First-principles data

CaNiAgGe (P4/nmm), (100) surface, 5.9 Å film by r²SCAN (remark: doubtful) => density of states within about 0.2 eV of the Fermi level 0.248 states/eV per atom
monoclinic Nb2TiSnS8 (C2), Bi substitutional on Sn, sublattice concentration 1/4 by HSE06+D3(BJ) (remark: doubtful: the cells may differ in a second way, such as a distortion that only some of them made, so their differences needn't come from the stated change) => density of states within about 0.4 eV of the Fermi level 0.230 states/eV per atom
Mn2CoO6, neutral O vacancy (next to 1 Co and 2 Mn) in a sheet, 27-atom cell by HSE06 (remark: not the ground state; doubtful: the cell's symmetry or starting geometry may have kept it from a lower structure) => calculated widest gap near the Fermi level 2.054 eV, calculated gap between filled and empty levels 2.054 eV
orthorhombic IrY4Te3 (Cmmm), neutral Y-on-Te antisite (site 1 of 2), simulation box of 32 atoms by SG4 => density of states within about 0.4 eV of the Fermi level 0.697 states/eV per atom
Pt4Pd3 (Immm), (010) surface, 9.8 Å film by r²SCAN+SOC (remark: doubtful: it includes the strain energy of another functional's geometry) => surface energy 1.92 J/m²
tetragonal NiTaHf2 (P4/mmm) by LDA => density of states within about 0.2 eV of the Fermi level 0.755 states/eV per atom, mean Fermi velocity 3.189 10⁵ m/s
tetragonal NiPd4Mg5 (P4/mmm), (101)-oriented surface, film 11.8 angstroms in thickness by r²SCAN (remark: doubtful) => work function 3.73 eV
monoclinic Ru3Cu2O8 (C2/m), (100)-oriented surface, film 14.1 angstroms in thickness by LDA (remark: doubtful) => work function 5.62 eV